At the SevenNet-0 (machine-learned potential) level, cubic NaTe<sub>2</sub>O<sub>6</sub> (space group Fd-3m) shows a ΔH<sub>f</sub> of -1.10 eV/atom.

According to DFT (PBEsol), cubic CsTlF<sub>3</sub> (space group Fm-3m) ((110) in-plane biaxial strain of -1.6%) has an elastic strain energy of 1.747 meV atom⁻¹ and a half-trace of the in-plane stress tensor (compression negative) of -0.954 GPa.

According to SevenNet-0 (machine-learned potential), cubic CaMgO<sub>2</sub> (space group Fd-3m) has a V/N of 11.9 Å^3/atom.

At the MACE-MPA-0 (machine-learned potential) level, tetragonal Ba<sub>3</sub>ZrTi<sub>2</sub>O<sub>9</sub> (space group P4mm) shows a V/N of 14.0 Å^3/atom.